Calculated properties

Pb10ZnCdTe12 (No. 12) was studied in HSE06 hybrid DFT (remark: doubtful: it includes the strain energy of another functional's geometry), where its energy of mixing from Pb5ZnTe6 and Pb5CdTe6 in the C2/m structure equals 0.014 meV/atom.